Calculated properties

According to HSE06, a substitutional Zn impurity at the Si site in 4H-SiC (4H polytype, charge -1, spin 1/2, on the hexagonal site of Si, about Cs symmetry, nucleus: C with 4 Si at 1.88 to 1.90 Å, 5.99 Å from the atom with the most spin, mean of 2 alike) has a principal ¹³C hyperfine value (smallest in size) of 1.18 MHz, a principal ¹³C hyperfine value (middle in size) of 1.21 MHz, a principal ¹³C hyperfine value (largest in size) of 9.13 MHz and a core-polarization part of the isotropic ¹³C hyperfine coupling of -2.92 MHz.